- amorphous oxide with a metal composition of In:Ga:Zn = 2:1:2, O atom (bonded to 3 In and 1 Zn at 1.96 to 2.63 Å), quenched, defect-free, sample ID 6: LAK on r²SCAN geometries (remark: such values missed their lab check; a learned potential made the glass) C_Q(¹⁷O) 4.61 MHz
- amorphous oxide with a metal composition of In:Ga:Zn = 2:3:1, O atom (bonded to 1 In and 2 Ga; 2.70 Å from the defect) at an O vacancy holding one H (charge +1; as H on metal; the missing O was bonded to 2 In and 2 Ga; nearest metals Ga at 1.9 Å, In at 2.3 Å, Ga at 2.5 Å, In at 2.8 Å and Ga at 3.6 Å): LAK on r²SCAN geometries (remark: such values missed their lab check; a learned potential made the glass) C_Q(¹⁷O) 3.14 MHz
- monoclinic Ga2O3, (V_Ga + F_O) complex, CN(Ga site) = 4 O at 1.84 Å on average, CN(O site) = 3 Ga at 1.91 Å on average, total moment 1 μ_B in the -1 charge state and 0 μ_B in the -2 charge state, using the metastable structure of the -1 charge state: DFT-r2SCAN (remark: from an extrapolated curve; such barriers missed their lab check, and real ones can be far lower) E_b (Marcus), electron capture, q = -1 0.61 eV
- AlN(10-10) with OH and H coadsorbed one per site on all first-layer Al and N atoms respectively, band of the antisymmetric C-H stretch of CH3 bonded to N (the lower in wavenumber of 2 such; 5 modes per cell) at the reacting site after the step O-H* + Hf(NMe2)4 → O-Hf(NMe2)3* + HNMe2, cell area 0.9 nm²: rev-vdW-DF2 (remark: the product may have lower forms) intensity-weighted mean harmonic frequency 2864 cm^-1
- fluorinated (10-10)-oriented wurtzite ZnO, fluorine areal density 11.9×10¹⁴ cm⁻², ligand transfer F* + WCl6 → Cl* + WFCl5, which hands Cl to a top Zn atom (originally bonded to 4 F and 1 O), 1.34 nm² surface cell: RPBE//r²SCAN+rVV10 (remark: not checked against measurements; the surface is metastable, as it has a lower form) ΔE_ads before reaction (negative if bound) 0.59 eV, reaction energy from the separated reactants to the separated products -0.67 eV, energy of reaction from the isolated reactants to the adsorbed products, without desorption 0.91 eV, ΔE_des of the gaseous product -1.58 eV
- C/Pt(111) adsorption system (θ_C = 1/4 ML): DFT-PBEsol (remark: the added element's arrangement is assumed) WF 5.75 eV
- heavily doped BAs (F-43m) with 1.56% substitution of B by Zn ([Zn] = 5.7×10²⁰ cm⁻³), periodic neutral impurities, r2SCAN lattice of the undoped host, spin-orbit coupling neglected: LAK on r²SCAN geometries (remark: the same calculation in HSE06 missed its lab check; the mass is rough, as the band is strongly mixed) optical (conductivity) effective mass of holes 0.385 m_0, ħω_p 1.43 eV
- the aqueous cleavage of the Si-O bond of Si(OSiH3)3-OSiH3 (a cluster model of SiO2) by HF with H3PO4, 3 further explicit waters, etchant at 1 mol/L, its parts already together, associative path: PBE0-D3(BJ)/SMD//B3LYP-D4 (remark: this method missed its lab check) relative Gibbs energy of the pre-reactive complex (25 °C, separated reactants as zero) 35.6 kJ/mol, relative Gibbs energy of TS1 (Si-F bond forming and H transfer, 25 °C, separated reactants taken as zero) 75.6 kJ/mol, free-energy difference at 25 °C (first intermediate, an adduct, minus separated reactants) 56.6 kJ/mol, ΔG(separated reactants → TS2) at 25 °C (H transfer) 56.4 kJ/mol, G_rel of intermediate 2 (adduct, 25 °C, reference: reactants at infinite separation) 55.9 kJ/mol, ΔG‡ for Si-O bond cleavage via TS3 measured from the separated reactants at 25 °C 60.7 kJ/mol
- ligand swap between SiHCl3 and Si(CH3)3(N(CH3)2) in the gas phase, forming SiCl3N(CH3)2 + SiH(CH3)3: r²SCAN-D4//ωB97X-D3(BJ) (remark: not checked against measurements) 298 K reaction enthalpy -19.7 kJ/mol
- monoclinic HfO2 (space group P21/c), Ca on Hf's site next to Zr on Hf's site, charge -1, spin 1/2, about C1 symmetry, nucleus: Hf with 7 O at 2.03 to 2.34 Å, 2.04 Å from the atom with the most spin: DFT-HSE06 (remark: this charge is never the stable one; the isotropic part lacks core polarization) A_iso(¹⁷⁷Hf) -26.5 MHz, ¹⁷⁷Hf anisotropic hyperfine parameter b (A∥ = a + 2b) -1.03 MHz
- zinc-blende GaP, (Zn_Ga + Zn_Ga) complex, charge -1, spin 1/2, about C2v symmetry, nucleus: P with 4 Ga at 2.36 to 2.38 Å, 7.7 Å from the atom with the most spin, mean of 2 alike: DFT-HSE06 (remark: probably depends on the cell's size; the isotropic part lacks core polarization) ³¹P isotropic hyperfine interaction a_iso 9.81 MHz, anisotropic part of the ³¹P hyperfine tensor, (A∥ − a_iso)/2 11.5 MHz
- splitting of surface-bound WCl into surface-bound W and Cl on (112)-oriented, Si-terminated tetragonal WSi2 predosed with oxygen to a surface density of 14.5 atoms/nm², surface cell area 1.24 nm²: r²SCAN+rVV10//rev-vdW-DF2 (remark: this method puts whole depositions too far uphill; the surface itself rearranges; the layer rearranges into a higher form than its reference, and a lower one may exist; an adsorbed state may be short-lived; the layer has a lower arrangement that the search missed; may include a further rebuilding of the surface) reaction energy with each species adsorbed separately -0.84 eV
- COOH adsorbed on Ir(111) precovered with 2.9 PF3 per nm², 1.03 nm² cell: rev-vdW-DF2 (remark: this method missed its lab check on clean surfaces) formation energy referenced to gas-phase H2O, CH4 and H2 0.96 eV, adsorption energy difference from the bare surface (positive if weaker) -0.06 eV
- oxidation of the Si–C bond of the SiC or SiCO cluster model SiF3–CH2SiH3 by CH₃C(O)OOH (aq), reactants plus 3 explicit H2O, etchant conc. 1 M, multistep oxidative route: r²SCAN-D4/SMD//B3LYP-D4 (remark: this method missed its lab check) ΔG‡ at 25 °C (maximum rise in G from the reactants or any prior minimum) 74.7 kJ/mol, common logarithm of the transition-state theory (TST) rate per bond per second in 1 molar etchant at 25 °C -0.3
- first transition structure for solution-phase (water) scission of the Ti–N linkage of Ti(OH)3–NHTi(OH)3, a cluster model of an oxidised titanium nitride surface, by H2SO4, 3 further explicit waters, etchant at 1 mol/L, its parts already together, a path on which the metal first binds the new group; at this point: Ti-O forms: B3LYP-D4/C-PCM absolute value of the imaginary frequency 54 cm^-1, forming Ti–O bond distance 3.023 angstrom
- 5-layer stack of InSe in AbbA BccB CaaC AbbA CaaC stacking, site order: bottom to top, uppercase = anion: r²SCAN+rVV10 (remark: not checked against measurements) ⟨φ⟩_2 − ⟨φ⟩_1 (layer averages of the electrostatic potential at the atoms, numbered from the lowest layer) 13.5 mV, Δn_e transferred upwards from layer 1 to layer 2 0.19 ×10¹² cm⁻², ⟨φ⟩_3 − ⟨φ⟩_2 (layer averages of the electrostatic potential at the atoms, numbered from the lowest layer) 0.5 mV, Δn_e transferred upwards from layer 2 to layer 3 0.28 ×10¹² cm⁻², ⟨φ⟩_4 − ⟨φ⟩_3 (layer averages of the electrostatic potential at the atoms, numbered from the lowest layer) -2.6 mV, Δn_e transferred upwards from layer 3 to layer 4 0.34 ×10¹² cm⁻²
- In in place of one Al atom in the top plane of the Al-terminated NiAl(100) surface: rev-vdW-DF2 (remark: this method missed its lab check on pure metals; the clean slab may be magnetic; run without spin, though it may be magnetic) substitutional incorporation energy (In source: gaseous InH3 minus 3/2 H2, Al sink: crystalline Al) -2.02 eV
- pristine GaN(10-10), ordered monolayer of the carboxylic acid C5H10O2 (R-COOH → RCOO* + H*, R = butyl, H* on a surface anion), molecules packed at 3.04 per nm², 1 to a cell: optB88-vdW on rev-vdW-DF2 geometries (remark: not checked against measurements) per-molecule reaction energy ΔE_r (from the uncoated surface and gaseous reactant, ΔE_r < 0 favorable) -3.97 eV
- gaseous Mn(OH)(acac)⁻, quintet, anion of: (acetylacetonato)(hydroxo)manganese: ωB97X-D3(BJ) zero point energy (ZPE) 3.327 eV
- amorphous In2O3, In atom (bonded to 6 O at 2.05 to 2.32 Å), defect-free, quenched sample 5: r²SCAN with semicore states (remark: such values missed their lab check, which had only other elements; a learned potential made the glass) nuclear quadrupole interaction constant C_Q(¹¹⁵In) -157 MHz
- MoP (space group P-6m2, No. 187), point defect Li_Mo: optB86b-vdW on r²SCAN geometries (remark: not checked against measurements) heat of solution of lithium (references: bulk Li and bulk Mo) 1.06 eV
- Mo2N (space group I41/amd), free-standing 0.85 nm thick (100) film, 4 atomic layers, 300 K, current along [010]: PBEsol + non-self-consistent spin-orbit coupling on rescaled r²SCAN geometries (remark: not checked against measurements) ballistic-limit G/W (chemical potential shift Δμ = -0.2 eV) 8.16 G₀/nm, ballistic-limit G/W (chemical potential shift Δμ = -0.1 eV) 6.31 G₀/nm, ballistic-limit G/W (chemical potential shift Δμ = +0.1 eV) 6.34 G₀/nm, ballistic-limit G/W (chemical potential shift Δμ = +0.2 eV) 7.10 G₀/nm
- amorphous InGaZnO4 quenched at 3 K/ps, O atom (bonded to 2 In and 1 Zn; 3.79 Å from the defect) at an O vacancy with one H 3.4 Å away (charge -1; as H on metal; the missing O was bonded to 2 Ga and 2 Zn; the metals nearest to the vacant site are Zn at 1.3 Å, Zn at 1.6 Å, Ga at 2.3 Å, In at 2.8 Å and Ga at 3.2 Å): DFT-r2SCAN (remark: such values missed their lab check; a learned potential made the glass; it may ionize in a larger cell; metals trap two of the electrons, and in HSE06 such forms are almost never as stable as charge +1) C_Q(¹⁷O) 4.74 MHz, electric field gradient asymmetry parameter 0.84
- diamond(100)-(2×1), with one H on each dimer atom, after adsorbing 7.9 O per nm², 1.01 nm² surface cell: HSE06//r²SCAN+rVV10 (remark: r2SCAN+rVV10 missed its lab check on level shifts) HOMO level of the slab's upper half relative to vacuum -5.85 eV, LUMO level of the upper half of the slab relative to vacuum -0.59 eV
- α-Al2O3(0001) with mixed termination after chlorination, 5.1 terminal Cl and 5.1 bridging OH per square nanometre, Si atom (in SiH3; bonded to 3 H, and to 3 O of the surface) of the adsorbed product of the step O-H* + SiH3(NiPr2) → O-SiH3* + HNiPr2, at a coverage of 0.73/nm²: r²SCAN+rVV10 (remark: the product may have lower forms) Si-H bond length (min) 1.50 angstrom, largest bonded Si–H distance 1.54 angstrom, smallest r(Si–O) to a substrate atom 1.87 angstrom, distance from Si to the farthest surface O atom bonded to it 1.93 angstrom, z coordinate relative to the highest non-hydrogen atom of the slab without adsorbate -1.5 angstrom
- GaSb (F-43m) with S on 1.56% of the Sb sites (2.7×10²⁰ cm⁻³), periodic array of neutral dopants, at the undoped r2SCAN+rVV10 lattice, no spin-orbit coupling: DFT-r2SCAN (remark: the same calculation in HSE06 missed its lab check; the sampled k-points may miss some valleys) optical gap widening in a charged cell of the undoped host with as many extra electrons and a uniform positive background 0.454 eV, electron optical mass in the jellium-doped pure host at equal carrier density 0.152 m_0, unscreened plasma frequency of the undoped host with the same number of electrons in a jellium background 1.58 eV
- atomic C adsorbed on Al/Sc-terminated Al3Sc(111) precovered with 13.8 N per nm², 1.16 nm² cell: rev-vdW-DF2 (remark: this method missed its lab check on clean surfaces; the surface itself rearranges; the layer rearranges into a higher form than its reference, and a lower one may exist; an adsorbed atom has sunk below the surface; an adsorbed state may be short-lived; the layer has a lower arrangement that the search missed; the layer is metastable; the clean surface was searched harder than the layer) adsorption energy difference from the bare surface (positive if weaker) 1.41 eV
- Mo(CH2CHCHCH2)2 + H2 → MoH2(CH2CHCHCH2)2 (gas phase, oxidative addition): ωB97X-D3(BJ) transition-state entropy at 298 K and 1 bar relative to the separated reactants, triplet path, step 2 of 2 -110.0 J/(mol K), zero-point vibrational energy contribution to the TS enthalpy for step 2 of 2 relative to the separated reactants, triplet path 9.0 kJ/mol
- m-ZrO2 (001) slab in vacuum (P21/c, 6 cation layers), 2x1 cell, bare film, Si-doped at 1 Zr sites, cell area 54 Å², dopants in the central layers: r²SCAN on r²SCAN+rVV10 geometries (remark: not checked against measurements; the doped film is only metastable) Si dopant formation energy with α-cristobalite as the source and m-ZrO2 as the sink 1.260 eV per Si, absolute change on doping in the vacuum-level difference between the two faces 0.01 eV
- intermediate in the aqueous cleavage of the Si-O bond of Si(OH)-O at a corner of the cage Si4O6, whose other corners bear H (a cluster model of SiO2) by H3PO4, 3 further explicit waters, etchant at 1 mol/L, associative path; at this point: adduct: B3LYP-D4/C-PCM internuclear distance of the scissile Si–O bond to the leaving group 1.701 angstrom
- adsorbate-free Ni(111) surface, ordered monolayer of the alcohol C8H18O (R-OH → RO* + ½ H2, R = octyl), molecules packed at 3.85 per nm², 1 to a cell: optB88-vdW on rev-vdW-DF2 geometries (remark: this kind of calculation missed its lab check; such changes were mostly too negative; noisy by about 0.05 eV) ΔWF upon coating -1.89 eV
- amorphous oxide with a metal composition of In:Ga:Zn = 4:2:3, In atom (bonded to 5 O; 2.58 Å from the defect) at an O vacancy with one H 2.2 Å away (charge -1; as H on metal; the missing O was bonded to 1 In, 1 Ga and 2 Zn; the metals nearest to the vacant site are Zn at 1.4 Å, Ga at 1.5 Å, Zn at 2.0 Å, In at 2.4 Å and Zn at 3.4 Å): HSE06 on r²SCAN geometries (remark: such values missed their lab check, which had only other elements; a learned potential made the glass; it may ionize in a larger cell; metals trap two of the electrons, and in HSE06 such forms are almost never as stable as charge +1) nuclear quadrupole interaction constant C_Q(¹¹⁵In) -166 MHz